Computed values

Crystal & Symmetry & Case & Method & Result & expt. \\
\hline
HfSi2GeO8 & Cmm2 & - & DFT (PBEsol) & directionally averaged hole effective mass (harmonic mean) 1.706 m_e; Voigt–Reuss–Hill shear modulus 143.9 GPa; modulus of elasticity (Hill average) 361.6 GPa; Poisson's ratio (Voigt–Reuss–Hill average) 0.257; vL (polycrystal) 8.269 km/s & - \\
ferroelectric orthorhombic ZrO2 & - & ε_biax = -1% in the (010) plane & DFT (r2SCAN) & low-frequency dielectric constant 24.8 & unstrained ZrO2 (phase not stated): static permittivity 25 \\